crystal, space group, system, theory, remark, result
Mg2ZnS3, Cc, -, r2SCAN+D3(BJ), -, calculated smallest direct gap 3.560 eV
CaLaPdZn, F-43m, -, r2SCAN, -, atomic volume 24.2 Å3/atom
VMo₃N₄, "P6̄m2, #187", -, PBEsol+DMFT, -, largest long-lived d-shell local moment in the paramagnetic state 0.071 μ_B; largest instantaneous d-electron local moment 1.671 μ_B; quasiparticle mass renormalization 1.132
Y3Zn2CdIn6, C2/m, "+2% uniaxial strain along [010], other dimensions held", r2SCAN, without LO-TO splitting, highest phonon wavenumber at q = 0 (without LO–TO splitting) 183 cm⁻¹
Mg₂CdZn₃Te₆, "P3m1, #156", -, r2SCAN, -, average DOS within approximately ±0.4 eV of the Fermi level 0.329 states/eV per atom
Cu₂CrS₄, "P4̄2m, #111", under biaxial strain of +2% in the (001) plane, SCAN0, -, calculated smallest direct gap 2.249 eV
Pb₂SnSe₂Te, "P3̄m1, #164", under biaxial strain of +3% in the (101̄0) plane, TM, -, atomic volume 30.4 Å3/atom
MgZr₂Rh₃, "P4/mmm, #123", -, PET-OMat-S (machine-learned potential), -, atomic volume 17.2 Å3/atom